First-principles data

r²SCAN+rVV10 gives the reaction Si-C + H2O → Si-OH + H-C of one molecule with one Si-C bond in hydrogenated amorphous silicon carbonitride (SiCN:H) with 39% H (modelled as Si36N22C28H54) (at one 1.85 Å bond picked as typical, with the attacked Si bonded to 1 H, 1 N and 2 C, and the leaving C to 1 H and 3 Si at angles of 106°, 110° and 116° to the bond, in the product) (remark: the glass is a bond-switching model) a leaving-group distance d(Si–C_lg) at the attacked Si of 2.85 angstrom, a Si(attacked)–O(molecule) distance of 1.64 angstrom, a distance between the attacking molecule's oxygen and the transferring hydrogen of 3.62 angstrom and a distance between the leaving-group carbon and the transferring hydrogen of 1.08 angstrom.